When Li5Zn2N3 [#160] is calculated with r2SCAN meta-GGA, the shear modulus is 59 GPa and the Young's modulus is 144 GPa. When ScNiAl [#189] is calculated with r2SCAN meta-GGA, the shear modulus is 37 GPa and the Young's modulus is 99 GPa. When Cs2LiAlAs2 [#115] is calculated with r2SCAN+rVV10, the shear modulus is 20 GPa and the Young's modulus is 48 GPa. We ran r2SCAN meta-GGA on Ni2FeSb [#129] and found that its shear modulus is 26 GPa and its Young's modulus is 68 GPa.